Computed values

At the WC level, Mg2Sn5GeO8 in Pm (remark: doubtful: the cell and its end members may not have kept one structure) shows an energy of mixing ΔE_mix (reference states: MgSn3O4 and MgGe3O4, both in space group P21/m) of 4.152 meV/atom.